amorphous phase of In-Ga-Zn-O with 1:1:2 cation stoichiometry, O atom (neighbours Ga at 1.83 Å (which has 4 O), Ga at 1.84 Å (4 O), In at 2.32 Å (5 O); 2.65 Å from the defect) at interstitial H (charge -1; as H on metal; nearest metals Zn at 1.7 Å, In at 1.9 Å, Zn at 3.2 Å, Ga at 3.3 Å and Ga at 3.3 Å) by LAK on r2SCAN geometries (remark: such values missed their lab check; a learned potential made the glass; usually not the lowest form at this charge) => ¹⁷O quadrupole coupling C_Q (eQV_zz/h) 4.57 MHz, asymmetry η$_{Q}$ of the quadrupole coupling tensor 0.53
amorphous phase of In-Ga-Zn-O with 2:1:2 cation stoichiometry, O atom (bonded to 2 Ga and 1 Zn at 1.81 to 1.93 Å), pristine, quenched model 3 by LAK on r2SCAN geometries (remark: such values missed their lab check; a learned potential made the glass) => ¹⁷O quadrupole coupling C_Q (eQV_zz/h) 4.08 MHz
In-Ga-O in the amorphous phase (In:Ga at. ratio 1:1), O atom (bonded to 4 In at 2.07 to 2.36 Å), pristine, quenched model 4 by LAK on r2SCAN geometries (remark: such values missed their lab check; a learned potential made the glass) => ¹⁷O quadrupole coupling C_Q (eQV_zz/h) -3.07 MHz
non-crystalline InGaZnO$_{4}$, O atom (bonded to 3 In; 3.41 Å from the defect) at interstitial H (charge -1; as H on metal; nearest metals Ga at 1.8 Å, In at 2.0 Å, Zn at 2.3 Å, Ga at 2.9 Å and In at 3.2 Å) by HSE06 on r2SCAN geometries (remark: such values missed their lab check; a learned potential made the glass; usually not the lowest form at this charge; includes a lasting rearrangement of the glass) => ¹⁷O quadrupole coupling C_Q (eQV_zz/h) 5.05 MHz
amorphous phase of In-Ga-Zn-O with 4:1:1 cation stoichiometry, O atom (bonded to 2 In, 1 Ga and 1 Zn at 2.00 to 2.28 Å), pristine, quenched model 4 by LAK on r2SCAN geometries (remark: such values missed their lab check; a learned potential made the glass; the sign means little, as η is near 1) => ¹⁷O quadrupole coupling C_Q (eQV_zz/h) -4.02 MHz
amorphous phase of In-Ga-Zn-O with 5:1:3 cation stoichiometry, O atom (bonded to 3 In and 1 Zn at 2.00 to 2.31 Å), pristine, quenched model 2 by HSE06 on r2SCAN geometries (remark: such values missed their lab check; a learned potential made the glass) => ¹⁷O quadrupole coupling C_Q (eQV_zz/h) -2.30 MHz
non-crystalline Ga$_{2}$O$_{3}$, O atom (bonded to 3 Ga; 1.58 Å from the defect) at interstitial H (charge -1; as a hydroxyl; nearest metals Ga at 2.6 Å, Ga at 2.6 Å, Ga at 2.8 Å, Ga at 2.8 Å and Ga at 2.9 Å) by LAK on r2SCAN geometries (remark: such values missed their lab check; a learned potential made the glass; metals trap two of the electrons, and in HSE06 such forms are almost never as stable as charge +1) => ¹⁷O quadrupole coupling C_Q (eQV_zz/h) 3.20 MHz
amorphous phase of In-Ga-Zn-O with 2:2:1 cation stoichiometry, O atom (bonded to 2 In, 1 Ga and 1 Zn at 1.88 to 2.23 Å), pristine, quenched model 5 by LAK on r2SCAN geometries (remark: such values missed their lab check; a learned potential made the glass) => ¹⁷O quadrupole coupling C_Q (eQV_zz/h) 2.12 MHz
non-crystalline In$_{2}$O$_{3}$, O atom (bonded to 3 In at 2.05 to 2.11 Å), pristine, quenched model 1 by LAK on r2SCAN geometries (remark: such values missed their lab check; a learned potential made the glass) => ¹⁷O quadrupole coupling C_Q (eQV_zz/h) 3.91 MHz
amorphous phase of In-Ga-Zn-O with 1:3:2 cation stoichiometry, O atom (bonded to 1 In, 1 Ga and 1 Zn; 3.66 Å from the defect) at interstitial H (charge -1; as H on metal; nearest metals Zn at 1.8 Å, In at 1.9 Å, Ga at 2.7 Å, In at 3.2 Å and Ga at 3.2 Å) by r2SCAN (remark: such values missed their lab check; a learned potential made the glass; usually not the lowest form at this charge) => ¹⁷O quadrupole coupling C_Q (eQV_zz/h) 5.41 MHz, asymmetry η$_{Q}$ of the quadrupole coupling tensor 0.33
In-Ga-O in the amorphous phase (In:Ga at. ratio 3:1), O atom (bonded to 1 In and 2 Ga; 3.15 Å from the defect) at an O vacancy (charge 0; the missing O was bonded to 4 In; nearest metals In at 1.8 Å, In at 2.2 Å, In at 2.3 Å, In at 2.4 Å and Ga at 3.6 Å) by HSE06 on r2SCAN geometries (remark: such values missed their lab check; a learned potential made the glass) => ¹⁷O quadrupole coupling C_Q (eQV_zz/h) 6.03 MHz
amorphous phase of In-Ga-Zn-O with 3:1:2 cation stoichiometry, O atom (bonded to 2 In and 1 Ga; 3.05 Å from the defect) at an O vacancy (charge +2; the missing O was bonded to 2 In and 2 Zn; nearest metals Zn at 2.1 Å, In at 2.4 Å, In at 2.5 Å, Zn at 2.5 Å and In at 3.2 Å) by r2SCAN (remark: such values missed their lab check; a learned potential made the glass) => ¹⁷O quadrupole coupling C_Q (eQV_zz/h) 4.45 MHz, asymmetry η$_{Q}$ of the quadrupole coupling tensor 0.27
amorphous phase of In-Ga-Zn-O with 4:2:3 cation stoichiometry, O atom (bonded to 3 In and 1 Ga; 3.19 Å from the defect) at an O vacancy (charge 0; the missing O was bonded to 3 In; nearest metals In at 1.6 Å, In at 2.0 Å, In at 2.2 Å, Ga at 3.0 Å and Zn at 3.2 Å) by LAK on r2SCAN geometries (remark: such values missed their lab check; a learned potential made the glass) => ¹⁷O quadrupole coupling C_Q (eQV_zz/h) 3.05 MHz
amorphous phase of In-Ga-Zn-O with 1:3:6 cation stoichiometry, O atom (bonded to 1 In and 3 Zn at 1.90 to 2.15 Å), pristine, quenched model 4 by LAK on r2SCAN geometries (remark: such values missed their lab check; a learned potential made the glass) => ¹⁷O quadrupole coupling C_Q (eQV_zz/h) -2.94 MHz
amorphous phase of In-Ga-Zn-O with 1:2:1 cation stoichiometry, O atom (bonded to 3 Ga; 3.28 Å from the defect) at interstitial H (charge -1; as H on metal; nearest metals Zn at 1.8 Å, In at 1.9 Å, Zn at 2.8 Å, Ga at 3.0 Å and Zn at 3.2 Å) by r2SCAN (remark: such values missed their lab check; a learned potential made the glass; usually not the lowest form at this charge; includes a lasting rearrangement of the glass) => ¹⁷O quadrupole coupling C_Q (eQV_zz/h) 5.25 MHz, asymmetry η$_{Q}$ of the quadrupole coupling tensor 0.25
amorphous phase of In-Ga-Zn-O with 5:1:6 cation stoichiometry, O atom (bonded to 4 Zn at 1.95 to 2.08 Å), pristine, quenched model 4 by r2SCAN with semicore states (remark: such values missed their lab check; a learned potential made the glass) => ¹⁷O quadrupole coupling C_Q (eQV_zz/h) -2.84 MHz
amorphous phase of In-Ga-Zn-O with 2:1:3 cation stoichiometry, O atom (bonded to 1 In, 1 Ga and 1 Zn at 1.85 to 2.21 Å), pristine, quenched model 1 by r2SCAN (remark: such values missed their lab check; a learned potential made the glass) => ¹⁷O quadrupole coupling C_Q (eQV_zz/h) 4.41 MHz, asymmetry η$_{Q}$ of the quadrupole coupling tensor 0.54
In-Zn-O in the amorphous phase (In:Zn at. ratio 1:1), O atom (bonded to 3 In and 1 Zn; 3.13 Å from the defect) (the higher in coupling of 2 such) at an O vacancy (charge 0; the missing O was bonded to 2 In and 3 Zn; nearest metals Zn at 1.7 Å, In at 2.0 Å, Zn at 2.2 Å, Zn at 2.6 Å and In at 2.6 Å) by HSE06 on r2SCAN geometries (remark: such values missed their lab check; a learned potential made the glass) => ¹⁷O quadrupole coupling C_Q (eQV_zz/h) -1.95 MHz
amorphous phase of In-Ga-Zn-O with 1:1:4 cation stoichiometry, O atom (bonded to 1 Ga and 2 Zn at 1.83 to 1.99 Å), pristine, quenched model 4 by LAK on r2SCAN geometries (remark: such values missed their lab check; a learned potential made the glass) => ¹⁷O quadrupole coupling C_Q (eQV_zz/h) 5.13 MHz
amorphous phase of In-Ga-Zn-O with 2:3:1 cation stoichiometry, O atom (bonded to 1 In and 3 Ga at 1.84 to 2.25 Å), pristine, quenched model 1 by r2SCAN (remark: such values missed their lab check; a learned potential made the glass) => ¹⁷O quadrupole coupling C_Q (eQV_zz/h) 3.34 MHz, asymmetry η$_{Q}$ of the quadrupole coupling tensor 0.68
Ga-Zn-O in the amorphous phase (Ga:Zn at. ratio 2:1), O atom (bonded to 1 Ga and 2 Zn at 1.82 to 1.94 Å), pristine, quenched model 2 by LAK on r2SCAN geometries (remark: such values missed their lab check; a learned potential made the glass) => ¹⁷O quadrupole coupling C_Q (eQV_zz/h) 5.00 MHz
amorphous phase of In-Ga-Zn-O with 10:1:1 cation stoichiometry, O atom (bonded to 4 In; 2.92 Å from the defect) (the lower in coupling of 2 such) at an O vacancy holding two H (charge +2; as one H on metal and a hydroxyl; the missing O was bonded to 4 In; nearest metals In at 2.1 Å, In at 2.2 Å, In at 2.3 Å, In at 2.3 Å and In at 3.4 Å) by HSE06 on r2SCAN geometries (remark: such values missed their lab check; a learned potential made the glass) => ¹⁷O quadrupole coupling C_Q (eQV_zz/h) 1.23 MHz
In-Zn-O in the amorphous phase (In:Zn at. ratio 1:2), O atom (bonded to 3 In and 1 Zn; 2.87 Å from the defect) at an O vacancy holding one H (charge +1; as H on metal; the missing O was bonded to 2 In and 2 Zn; nearest metals Zn at 1.9 Å, In at 2.1 Å, In at 2.3 Å, Zn at 2.9 Å and Zn at 3.5 Å) by HSE06 on r2SCAN geometries (remark: such values missed their lab check; a learned potential made the glass; the sign means little, as η is near 1) => ¹⁷O quadrupole coupling C_Q (eQV_zz/h) 2.42 MHz
In-Zn-O in the amorphous phase (In:Zn at. ratio 1:3), O atom (bonded to 4 Zn at 1.93 to 2.39 Å), pristine, quenched model 2 by LAK on r2SCAN geometries (remark: such values missed their lab check; a learned potential made the glass) => ¹⁷O quadrupole coupling C_Q (eQV_zz/h) -1.18 MHz